ZrNbB₄ [P6/mmm] by WC → electronic DOS in a window of about ±0.2 eV centered on the Fermi energy 0.229 states/eV per atom
HfNb [Pm-3m] by GGA-PBE → electronic DOS in a window of about ±0.2 eV centered on the Fermi energy 1.981 states/eV per atom, mean Fermi velocity ⟨vF⟩ 4.122 10⁵ m/s, total energy with respect to the CuPt structure type -86.15 meV/atom
Ba₂FeNbO₆ [P4/mmm], -1.5% biaxial strain in the (001) plane by LDA+U (remark: not the ground state) → electronic DOS in a window of about ±0.2 eV centered on the Fermi energy 0.054 states/eV per atom, near-EF spin polarization 18.64 %, largest on-site spin moment 4.217 μB
PdIr₃Ge₂Si₂ [Pm] by GGA-PBE → electronic DOS in a window of about ±0.2 eV centered on the Fermi energy 0.279 states/eV per atom